Computed values

With PBE+D3(BJ), we obtain for HfGe2SiO8 [Pmm2] a density of 6.081 g/cm^3, a mean nearest-neighbour (NN) spacing of 1.845 Å, a lattice parameter a of 2.962 Å, a b-axis lattice constant of 3.610 Å, a unit-cell parameter c of 12.26 Å and an average Si-site bond length (4 nearest neighbors) of 1.799 Å.